Simulation summary

CsGeSbTe3 (P21/m, monoclinic) | r2SCAN+rVV10 | mean Cs Bader volume: 39.1 Å³ | mean Ge Bader volume: 22.1 Å³ | mean Sb Bader volume: 24.2 Å³ | mean Te Bader volume: 44.4 Å³
Ti4SiN2S (P-6m2, hexagonal) | DFT (r2SCAN) | ρλ along the worst axis: 32.9 ×10⁻¹⁶ Ω m²
BaVF5 (P212121, orthorhombic) | r2SCAN+U | formation energy per atom: -3.7 eV/atom
Ti2Pd3In (P-3m1, trigonal) | DFT (r2SCAN) | Drude plasma frequency: 2.21 eV | r.m.s. Fermi speed: 1.85 ×10⁵ m/s | bulk resistivity × electron mean free path: 21.4 ×10⁻¹⁶ Ω m² | ω_p,min: 2.03 eV | max. plasma freq.: 2.29 eV | figure of merit ρλ along the optimal transport axis: 20.1 ×10⁻¹⁶ Ω m²
BaCaLaSbO6 (P-1, triclinic) | DFT (r2SCAN) | Ba 5p orbital occupancy per atom: 5.9 | mean energy of the filled barium 5p states measured from the valence band edge: -10.28 eV | La 5d orbital occupancy per atom: 1.3 | mean energy of the filled lanthanum 5d states measured from the valence band edge: -2.19 eV | La 4f orbital occupancy per atom: 0.3 | mean energy of the filled lanthanum 4f states measured from the valence band edge: -1.17 eV
SrCa3Pd (Amm2) | DFT (r2SCAN) | ε_2^inter(0.5 eV): 87 | ε_2^inter(0.75 eV): 41 | ε_2^inter(1 eV): 23 | ε_2^inter(1.25 eV): 16 | ε_2^inter(1.5 eV): 12 | ε_2^inter(2 eV): 4.8
Ni3CdN (Pm-3m, cubic) | DFT (r2SCAN) | principal EFG component V_zz at the Ni site: 4.47 ×10²¹ V/m² | η of the EFG at Ni: 0.00 | magnitude of the Ni quadrupole coupling constant: 17.5 MHz | highest Ni NQR frequency: 8.76 MHz | principal EFG component V_zz at the Cd site: 0.00 ×10²¹ V/m² | principal EFG component V_zz at the N site: 0.00 ×10²¹ V/m²
Na3BaCa2BiSb2 (Amm2, orthorhombic) | r2SCAN+rVV10 shifted to the HSE06 gap | calculated absorption onset relative to the band gap: 0.48 eV | direct absorption edge (α = 10 μm⁻¹): 2.06 eV | α_dir(589 nm): 11 per μm | theoretical maximum power conversion efficiency of a 0.5 μm thick solar cell from direct absorption: 21.3 %
In2ThBr6 (C2/c) | hybrid DFT (HSE06) | calculated min. direct gap: 3.60 eV | calculated SOC-corrected band gap: 3.49 eV | calculated lowest direct energy gap with spin–orbit effects: 3.56 eV
YHfPd6 (P4/mmm) | DFT (r2SCAN) | formation energy per atom: -0.9 eV/atom
RaSr4Cl10 (R-3m, rhombohedral) | r2SCAN + SOC | valence-band spin-splitting energy: 0.00 meV | α (VB spin splitting): 0.00 eV Å | spin splitting Δ_CB: 0.00 meV | spin-splitting strength α in the conduction band: 0.00 eV Å
Y5Mg (P4/mmm, tetragonal) | DFT (r2SCAN) | C11: 72.6 GPa | C12: 16.6 GPa | C13: 33.7 GPa | C33: 52.6 GPa | C44: 40.6 GPa | C66: 28.9 GPa